Computed values

Compound; Case; Theory; Remark; Lattice thermal conductivity at 300 K with a boundary scattering length of 20 nm [W/(m·K)]; Lattice thermal conductivity at 300 K with a boundary scattering length of 100 nm [W/(m·K)]; Lattice thermal conductivity at 300 K with a boundary scattering length of 1000 nm [W/(m·K)]
3C-silicon carbide; Au(C), charge +3, no free-carrier scattering, 1e20 defects/cm³; PBEsol (partly with r2SCAN force constants) + T-matrix and Boltzmann transport; "the same calculation in r2SCAN missed its lab check on dopants that give free carriers; the defect's scattering is probably a little low; from a small supercell, whose images affect the defect strongly"; 28.5; 62.0; 102